Within r2SCAN meta-GGA, SrLa5F17 (P1) is found to have a position of the strongest infrared absorption band of 153 cm-1, an infrared intensity I_IR of the strongest IR-active phonon of 557 km/mol, a total IR intensity of 7183 km/mol and a highest longitudinal-optic (LO) polar mode frequency of 458 cm-1. Sm2TiO5 (samarium titanium oxide) (Pnma, #62) was studied in r2SCAN meta-GGA, where its position of the strongest infrared absorption band equals 314 cm-1, its infrared intensity I_IR of the strongest IR-active phonon equals 1423 km/mol, its total IR intensity equals 8252 km/mol and its highest longitudinal-optic (LO) polar mode frequency equals 874 cm-1. Within r2SCAN meta-GGA, NaTlF4 (sodium thallium fluoride) (P3_121, #152) is found to have a position of the strongest infrared absorption band of 193 cm-1, an infrared intensity I_IR of the strongest IR-active phonon of 181 km/mol, a total IR intensity of 1216 km/mol and a highest longitudinal-optic (LO) polar mode frequency of 467 cm-1. Ba3SbBO3 (P63/mmc) was studied in r2SCAN+rVV10 and r2SCAN, where its position of the strongest infrared absorption band equals 1189 cm-1, its infrared intensity I_IR of the strongest IR-active phonon equals 3644 km/mol, its total IR intensity equals 5861 km/mol and its highest longitudinal-optic (LO) polar mode frequency equals 1230 cm-1. Within r2SCAN+U and HSE06, perovskite NaCoF3 is found to have a position of the strongest infrared absorption band of 416 cm-1, an infrared intensity I_IR of the strongest IR-active phonon of 181 km/mol, a total IR intensity of 1009 km/mol and a highest longitudinal-optic (LO) polar mode frequency of 524 cm-1. Within r2SCAN meta-GGA, Sr4RhTaO8 (strontium rhodium tantalum oxide) (Cmmm, #65) is found to have a position of the strongest infrared absorption band of 661 cm-1, an infrared intensity I_IR of the strongest IR-active phonon of 2593 km/mol, a total IR intensity of 12994 km/mol and a highest longitudinal-optic (LO) polar mode frequency of 783 cm-1. Within r2SCAN and HSE06, Ba4La2Cu6O13 (barium lanthanum copper oxide) (Fmmm, #69) is found to have a position of the strongest infrared absorption band of 334 cm-1, an infrared intensity I_IR of the strongest IR-active phonon of 2629 km/mol, a total IR intensity of 16480 km/mol and a highest longitudinal-optic (LO) polar mode frequency of 676 cm-1. YAg3P2S8 (C2/c, #15) was studied in r2SCAN meta-GGA, where its position of the strongest infrared absorption band equals 543 cm-1, its infrared intensity I_IR of the strongest IR-active phonon equals 845 km/mol, its total IR intensity equals 3889 km/mol and its highest longitudinal-optic (LO) polar mode frequency equals 585 cm-1. CuGeO3 (R-3, #148) was studied in r2SCAN and HSE06, where its position of the strongest infrared absorption band equals 735 cm-1, its infrared intensity I_IR of the strongest IR-active phonon equals 464 km/mol, its total IR intensity equals 2542 km/mol and its highest longitudinal-optic (LO) polar mode frequency equals 881 cm-1. Cs2Li14Pb3O14 (cesium lithium lead oxide) (Immm, #71) was studied in r2SCAN meta-GGA, where its position of the strongest infrared absorption band equals 454 cm-1, its infrared intensity I_IR of the strongest IR-active phonon equals 2509 km/mol, its total IR intensity equals 17606 km/mol and its highest longitudinal-optic (LO) polar mode frequency equals 679 cm-1. IrPSe (Pca2_1, #29) was studied in r2SCAN meta-GGA, where its position of the strongest infrared absorption band equals 380 cm-1, its infrared intensity I_IR of the strongest IR-active phonon equals 326 km/mol, its total IR intensity equals 1109 km/mol and its highest longitudinal-optic (LO) polar mode frequency equals 461 cm-1. CaBi4S7 (calcium bismuth sulfide) (Cm, #8) was studied in r2SCAN+rVV10 and r2SCAN, where its position of the strongest infrared absorption band equals 84 cm-1, its infrared intensity I_IR of the strongest IR-active phonon equals 1875 km/mol, its total IR intensity equals 9614 km/mol and its highest longitudinal-optic (LO) polar mode frequency equals 312 cm-1. C6H4MoN6O8Zn2 (I-42m) was studied in r2SCAN+rVV10 and r2SCAN, where its position of the strongest infrared absorption band equals 913 cm-1, its infrared intensity I_IR of the strongest IR-active phonon equals 2043 km/mol, its total IR intensity equals 8276 km/mol and its highest longitudinal-optic (LO) polar mode frequency equals 3244 cm-1. Within r2SCAN meta-GGA, Cs4B9S9 (P-1, #2) is found to have a position of the strongest infrared absorption band of 927 cm-1, an infrared intensity I_IR of the strongest IR-active phonon of 998 km/mol, a total IR intensity of 4530 km/mol and a highest longitudinal-optic (LO) polar mode frequency of 1014 cm-1. CaCoN (calcium cobalt nitride) (P4_2/mmc, #131) was studied in r2SCAN+U and PBEsol+U, where its position of the strongest infrared absorption band equals 779 cm-1, its infrared intensity I_IR of the strongest IR-active phonon equals 678 km/mol, its total IR intensity equals 2178 km/mol and its highest longitudinal-optic (LO) polar mode frequency equals 824 cm-1. Within r2SCAN meta-GGA, ZnInF4 (zinc indium fluoride) (P1, #1) is found to have a position of the strongest infrared absorption band of 418 cm-1, an infrared intensity I_IR of the strongest IR-active phonon of 166 km/mol, a total IR intensity of 1746 km/mol and a highest longitudinal-optic (LO) polar mode frequency of 542 cm-1. CaSb2F12 (P-1) was studied in r2SCAN+rVV10 and r2SCAN, where its position of the strongest infrared absorption band equals 596 cm-1, its infrared intensity I_IR of the strongest IR-active phonon equals 450 km/mol, its total IR intensity equals 2973 km/mol and its highest longitudinal-optic (LO) polar mode frequency equals 721 cm-1. Within r2SCAN meta-GGA, Zn4P6N12Te (I-43m, #217) is found to have a position of the strongest infrared absorption band of 1026 cm-1, an infrared intensity I_IR of the strongest IR-active phonon of 13672 km/mol, a total IR intensity of 28558 km/mol and a highest longitudinal-optic (LO) polar mode frequency of 1142 cm-1. Within r2SCAN meta-GGA, VSbO4 (Pnna, #52) is found to have a position of the strongest infrared absorption band of 572 cm-1, an infrared intensity I_IR of the strongest IR-active phonon of 1640 km/mol, a total IR intensity of 9269 km/mol and a highest longitudinal-optic (LO) polar mode frequency of 896 cm-1. K2C6O4Br2·2H2O (P21/c) was studied in r2SCAN+rVV10 and r2SCAN, where its position of the strongest infrared absorption band equals 3351 cm-1, its infrared intensity I_IR of the strongest IR-active phonon equals 4484 km/mol, its total IR intensity equals 13242 km/mol and its highest longitudinal-optic (LO) polar mode frequency equals 3685 cm-1. BiCdSe2I (C2/m, #12) was studied in r2SCAN+rVV10 and r2SCAN, where its position of the strongest infrared absorption band equals 81 cm-1, its infrared intensity I_IR of the strongest IR-active phonon equals 574 km/mol, its total IR intensity equals 1281 km/mol and its highest longitudinal-optic (LO) polar mode frequency equals 198 cm-1. Within r2SCAN meta-GGA, La3AuGeS7 (P63) is found to have a position of the strongest infrared absorption band of 208 cm-1, an infrared intensity I_IR of the strongest IR-active phonon of 1572 km/mol, a total IR intensity of 4948 km/mol and a highest longitudinal-optic (LO) polar mode frequency of 424 cm-1. Ag2MnTi2S6 (silver manganese titanium sulfide) (P-31m, #162) was studied in r2SCAN+U and PBEsol+U, where its position of the strongest infrared absorption band equals 159 cm-1, its infrared intensity I_IR of the strongest IR-active phonon equals 6581 km/mol, its total IR intensity equals 10673 km/mol and its highest longitudinal-optic (LO) polar mode frequency equals 352 cm-1. Mg2Mn3O8 (R-3m) was studied in r2SCAN+U and HSE06, where its position of the strongest infrared absorption band equals 470 cm-1, its infrared intensity I_IR of the strongest IR-active phonon equals 6892 km/mol, its total IR intensity equals 11811 km/mol and its highest longitudinal-optic (LO) polar mode frequency equals 739 cm-1.